Simulation summary

compound; symmetry; system; theory; remark; result
aqueous cleavage of the Si-H bond of Si-H on the dimer of a nine-atom cage cut from Si(100) and capped with H (a cluster model of silicon) by OH⁻; -; extra explicit waters: 3, etchant: 1 M, mechanism: associative; LC-ωPBE-D3(BJ)/SMD//B3LYP-D4; "this method missed its lab check; the change with temperature is unreliable"; log₁₀(k_TST/s⁻¹) per bond (80 °C, [etchant] = 1 M) -0.8
silicon monovacancy on the mixed hafnium–silicon termination of FeB-type HfSi(110); -; without surface reconstruction; RPBE + transition-state theory with r2SCAN vibrations; "the same calculation in r2SCAN missed its lab check on pure metals' adatoms; a lower path may exist; uses lower magnetic states in which it wasn't relaxed; another, rearranged cut of this plane is lower; this ideal face wouldn't be stable in equilibrium"; "log10 of the single-defect diffusivity transverse to [001] in cm² s⁻¹ at 300 °C -21.6; log10 of the surface mass-transport diffusivity δD (cm³/s) at 100 °C across [001], stoichiometric crystal -68.8; log10 of the surface mass-transport diffusivity δD (cm³/s) at 300 °C across [001], stoichiometric crystal -47.5; log10 of the surface mass-transport diffusivity δD (cm³/s) at 400 °C across [001], stoichiometric crystal -41.6"
h-BN-like layered hexagonal GaN (layers held flat); -; unstrained; r²SCAN; -; "cell length a 3.300 Å; unit-cell edge c 4.757 Å"
monoclinic HZO; Pc, no. 7; Ti_Hf, polar orthorhombic phase, Hf and Zr in alternate (001) planes, charge +1, spin 1/2, about C1 symmetry, nucleus: Hf with 7 O at 2.02 to 2.52 Å, 4.66 Å from the atom with the most spin; r2SCAN on HSE06 geometries; "hardly checked against measurements for such a metal; a lower, rearranged state exists; the isotropic part lacks core polarization"; "isotropic component of the ¹⁷⁷Hf hyperfine tensor -2.91 MHz; ¹⁷⁷Hf anisotropic hyperfine parameter b (A∥ = a + 2b) 0.98 MHz"